vdW-DF-cx gives Bi substituting for Sn in kesterite Cu2ZnSnSe4 (I-4) (1 in 4) a computed highest occupied to lowest unoccupied eigenvalue gap of 0.000 eV. DFT-HSE06 predicts that nickel at the tin position (Ni_Sn) in Ruddlesden-Popper Ba₂SnO₄ (I4/mmm) (on 1 of 5 sublattice sites) has a computed highest occupied to lowest unoccupied eigenvalue gap of 2.547 eV.